DFT results

crystal, case, method, remark, result
single gas-phase pair of neutral Rb and Re atoms, "state: lowest found, ratio: interaction energy / unscreened nuclear repulsion energy", scalar-relativistic r2SCAN, "not checked against measurements; lacks spin-orbit coupling, which matters here", screening function (1.8 Å apart) 0.000352; screening function (2 Å apart) 0.000191; screening function (2.2 Å apart) 0.000101; screening function (2.4 Å apart) 4.43e-05; screening function (2.6 Å apart) 6.6e-06; screening function (2.8 Å apart) -1.79e-05
single gas-phase pair of neutral Sr and Ba atoms, "state: lowest found, ratio: interaction energy / unscreened nuclear repulsion energy", scalar-relativistic r2SCAN, not checked against measurements, screening function (1.4 Å apart) 0.00309; screening function (1.5 Å apart) 0.00237; screening function (1.6 Å apart) 0.00182; screening function (1.8 Å apart) 0.00108; screening function (2 Å apart) 0.000628; screening function (2.2 Å apart) 0.000357